First-principles data

Q: What does r2SCAN+rVV10 give for Pb2AcUS6 (R3)?
A: The magnitude of the U spin magnetic moment with spin-orbit coupling is 1.09 μ_B.

Q: What does r²SCAN give for YMnCoP2 (I-4m2)?
A: The abs. cross section per particle volume (small sphere in water, 400–700 nm) is 16 μm²/μm³ and the abs. cross section per particle volume (small sphere in water, 700–1350 nm) is 6.4 μm²/μm³.

Task: estimate the r²SCAN result for LiPbBiF8 (I-4).
Answer: formation energy -2.48 eV per atom

Task: estimate the r²SCAN result for SrAu2 (Imma).
Answer: average Bader volume of Sr 18.8 Å³ and average Bader volume of Au 27.7 Å³

Q: What does r2SCAN shifted to the HSE06 gap give for Sr4Sn4O11 (P1)?
A: The theoretical offset of the absorption onset above the band gap is 0.18 eV, the photon energy hν at the 10 per micron onset of direct absorption is 2.22 eV, the direct-transition absorption coefficient α(589 nm) is 0.00 per μm and the limiting efficiency of a 0.5-micrometre-thick solar cell based on the direct absorption spectrum is 18.2 %.

Q: What does r²SCAN give for BaNiSn2 (R-3m)?
A: The reflectivity at 450 nm is 42 %, the reflectivity at 550 nm is 36 %, the reflectivity at 633 nm is 35 % and the reflectivity at 650 nm is 36 %.

Q: What does HSE give for AuInS2 (P2/c)?
A: The theoretical E_g (direct) is 1.88 eV, the theoretical SOC-corrected band gap is 1.39 eV and the theoretical SOC-corrected minimum direct gap is 1.79 eV.

Q: What does r²SCAN give for TaSeS2 (Pnma)?
A: The reflectivity at 450 nm is 34 %, the reflectivity at 550 nm is 34 %, the reflectivity at 633 nm is 37 % and the reflectivity at 650 nm is 37 %.

Q: What does r²SCAN give for Zr2Cu2In (Cmmm)?
A: The nearest-neighbour spacing d(Cu–Cu) is 2.46 angstrom, the Cu–In nearest-neighbor distance is 2.67 angstrom and the Zr–Cu nearest-neighbor distance is 2.77 angstrom.

Task: estimate the r²SCAN result for Zr3NiIrPdAl3 (P-6).
Answer: DOS at E_F 0.35 per eV per atom

Task: estimate the r²SCAN result for Ti3NiZn2 (P4/mmm).
Answer: average Bader volume of Ti 11.4 Å³, average Bader volume of Ni 17.3 Å³ and average Bader volume of Zn 18.6 Å³

Q: What does r²SCAN give for Ni4Pt5 (I4/mmm)?
A: The reflectivity at 450 nm is 65 %, the reflectivity at 550 nm is 70 %, the reflectivity at 633 nm is 74 % and the reflectivity at 650 nm is 74 %.

Q: What does r2SCAN+U+rVV10 give for LiFe2I2Br6 (P-1)?
A: The largest sphere-integrated spin magnetisation is 3.84 μ_B.

Task: estimate the r²SCAN result for K2Li(NH2)3 (P4_2/m).
Answer: shear modulus G 11.0 GPa, tensile modulus 27.9 GPa, Poisson ratio (ν) 0.26, mass per unit volume 1.62 g/cm³, hydrostatic bulk modulus 19.5 GPa and A^U 0.15

Task: estimate the r²SCAN result for La4Os6O19 (I23).
Answer: abs. cross section per particle volume (small sphere in water, 400–700 nm) 3.7 μm²/μm³ and abs. cross section per particle volume (small sphere in water, 700–1350 nm) 8.1 μm²/μm³

Task: estimate the r2SCAN+U result for Fr4Np3Si4O17 (C2/m).
Answer: magnetization M 0.11 μB per atom